Computed values

Compound & System & Method & Length of the shortest adsorbate-to-surface H-Hf bond [Å] & Largest-magnitude change in Ge-H bond length on adsorption (signed) [Å] \\
\hline
GeH4 on the hydroxylated (-111) facet of monoclinic-phase HfO2 bearing both terminal (2.3 nm⁻²) and bridging (2.3 nm⁻²) OH & adsorbed as the whole molecule, 0.76 per square nanometre & r2SCAN+rVV10 & 2.36 & 0.016 \\